First-principles data

monoclinic PrTmS3 (praseodymium thulium sulfide) (No. 11) was studied in r²SCAN, where its average Bader charge of Pr equals 1.97 e, its average Bader charge of Tm equals 1.98 e and its average Bader charge of S equals -1.32 e.
orthorhombic CsCuS2SeZr (No. 63) was studied in r2SCAN+rVV10, where its volume equals 24.9 Å^3/atom.
tetragonal ZnMnSnO4 (zinc manganese tin oxide) (No. 91) was studied in r2SCAN+U, where its effective mass of electrons equals 0.29 m_e.
Within r2SCAN+rVV10, monoclinic Rb2PbHfS4 (rubidium lead hafnium sulfide) (No. 15) is found to have an average Bader volume of Rb of 26.7 Å3, an average Bader volume of Pb of 24.6 Å3, an average Bader volume of Hf of 12.7 Å3 and an average Bader volume of S of 30.4 Å3.
Within r²SCAN, orthorhombic Ca2YIn2 intermetallic (No. 62) is found to have a N(E_F) of 0.55 per eV per atom.
Within r²SCAN, tetragonal Ca2Pd2Pt4P (calcium palladium platinum phosphide) (No. 139) (remark: elastically unstable) is found to have a crystal density of 11.7 g cm⁻³.
orthorhombic Dy6Co2Ga intermetallic (No. 71) was studied in r²SCAN, where its elastic constant C11 equals 104 GPa, its elastic constant C12 equals 34.7 GPa, its elastic constant C13 equals 39.3 GPa, its elastic constant C22 equals 95.1 GPa, its elastic constant C23 equals 33.1 GPa and its elastic constant C33 equals 97.6 GPa.
orthorhombic Ac3Se2Si (No. 71) was studied in r2SCAN+rVV10, where its 450 nm reflectance equals 26 %, its 550 nm reflectance equals 24 %, its 633 nm reflectance equals 24 % and its 650 nm reflectance equals 25 %.
monoclinic NiPtSb4 (nickel platinum antimonide) (No. 10) was studied in r²SCAN, where its interband ε_2 at 0.5 eV equals 33, its interband ε_2 at 0.75 eV equals 16, its interband ε_2 at 1 eV equals 19, its interband ε_2 at 1.25 eV equals 23, its interband ε_2 at 1.5 eV equals 25 and its interband ε_2 at 2 eV equals 34.
monoclinic GeRb2SeTe2 (No. 12) was studied in r2SCAN+rVV10, where its Te 5s-band center vs. VBM (occupied states) equals -9.78 eV, its 5p orbital population per Te atom (occupied states) equals 4.7, its Te 5p-band center vs. VBM (occupied states) equals -1.01 eV, its 4p orbital population per Se atom (occupied states) equals 4.6 and its Se 4p-band center vs. VBM (occupied states) equals -2.32 eV.
Within r²SCAN, hexagonal MgTi4GaN2 (magnesium titanium gallium nitride) (No. 187) is found to have an absolute value of the nuclear quadrupole coupling constant of gallium of 62.5 MHz, a max. NQR freq. (Ga) of 31.2 MHz and a zz component of the N electric-field-gradient tensor in its principal axis system of 0.03 ×10²¹ V/m².
Within r²SCAN, tetragonal Mg3NbPt4 intermetallic (No. 123) (remark: metallic, and in good metals electrons carry most of the heat) is found to have a Pugh ratio (K/G) of 2.07, a longitudinal wave speed c_L of 4.51 km/s, a shear-wave speed c_s of 2.45 km/s, a v_m of 2.73 km/s, a Debye temperature θ_D of 325 K and a κ_ph,min of 0.84 W m-1 K-1.